Calculated properties

According to r2SCAN with spin-orbit coupling, HgPb2P2 [P-3m1] has an inversion energy by r2SCAN (negative if inverted) of 1.22 eV. At the r2SCAN with spin-orbit coupling level, Sb2PoTe2 [P-3m1] shows an inversion energy by r2SCAN (negative if inverted) of -0.13 eV. At the r2SCAN with spin-orbit coupling level, rock-salt thorium monocarbide shows an inversion energy by r2SCAN (negative if inverted) of -1.88 eV. According to r2SCAN with spin-orbit coupling, lead selenide (PbSe) [Cmcm] has an inversion energy by r2SCAN (negative if inverted) of 1.76 eV. According to r2SCAN with spin-orbit coupling, tellurium monoiodide (TeI) [P-3m1] has an inversion energy by r2SCAN (negative if inverted) of -0.24 eV. At the r2SCAN with spin-orbit coupling level, CoAuO2 [P63/mmc] shows an inversion energy by r2SCAN (negative if inverted) of 1.55 eV. According to r2SCAN with spin-orbit coupling, KCd4As3 [R-3m] has an inversion energy by r2SCAN (negative if inverted) of -0.20 eV. At the r2SCAN with spin-orbit coupling level, Bi2Po2Te [P-3m1] shows an inversion energy by r2SCAN (negative if inverted) of -0.90 eV. According to r2SCAN with spin-orbit coupling, Pt2Te3 [P-3m1] has an inversion energy by r2SCAN (negative if inverted) of -0.01 eV. At the r2SCAN with spin-orbit coupling level, Na4HgP2 [R-3m] shows an inversion energy by r2SCAN (negative if inverted) of 1.50 eV. According to r2SCAN with spin-orbit coupling, SrBi2Po4 [R-3m] has an inversion energy by r2SCAN (negative if inverted) of -0.66 eV. According to r2SCAN with spin-orbit coupling, Bi2PoTe2 [R-3m] has an inversion energy by r2SCAN (negative if inverted) of -0.43 eV.